DFT results

EAM (force field) predicts that trigonal AgAl<sub>3</sub>Co<sub>2</sub> (P3m1) has a bulk modulus of 97 GPa.

SevenNet-l3i5 (machine-learned potential) gives trigonal Ir<sub>2</sub>PbS<sub>6</sub> (P-31m) a bulk modulus of 54 GPa.

BEEF-vdW gives rhombohedral GaMg<sub>2</sub>N (R-3m) a bulk modulus of 58 GPa.

HSE06 predicts that cubic BaMoSe<sub>3</sub> (Pm-3m) has a bulk modulus of 80 GPa.

MACE-MPA-0 (machine-learned potential) predicts that hexagonal AuNi<sub>3</sub>Sn<sub>2</sub> (P6<sub>3</sub>/mmc) has a bulk modulus of 111 GPa.

PBEsol gives trigonal Al<sub>5</sub>As<sub>4</sub>GaSb<sub>2</sub> (P3m1) a bulk modulus of 63 GPa.

PET-OMat-S (machine-learned potential) predicts that orthorhombic GePtSiTi<sub>2</sub> (Immm) has a bulk modulus of 151 GPa.

HSE06 gives Ta7Ni (Im-3m) a bulk modulus of 200 GPa.

PBEsol gives Sc2Rh4SnGe (P4/nmm) a bulk modulus of 182 GPa.

PBEsol gives Cd3SbBr3 (Pm-3m) a bulk modulus of 47 GPa.

PBEsol gives CoPt5Si3 (I-4m2) a bulk modulus of 231 GPa.

SevenNet-l3i5 (machine-learned potential) predicts that hexagonal AlC<sub>2</sub>SiW<sub>2</sub> (P6<sub>3</sub>/mmc) has a bulk modulus of 279 GPa.